First-principles data

Q: What does r²SCAN+U+rVV10 give for VF4 (space group Cmmm)?
A: The vanadium electric field gradient (Vzz) is -3.84 ×10²¹ V/m², the EFG asymmetry (V) is 0.87, the magnitude of the V quadrupole coupling constant is 4.83 MHz and the highest ν_NQR(V) is 0.950 MHz.

Task: estimate the r²SCAN+rVV10 result for triclinic C₁₉H₁₅NO₂ (space group P-1).
Answer: nitrogen electric field gradient (Vzz) -11.4 ×10²¹ V/m², EFG asymmetry (N) 0.03, magnitude of the N quadrupole coupling constant 5.64 MHz and highest ν_NQR(N) 4.27 MHz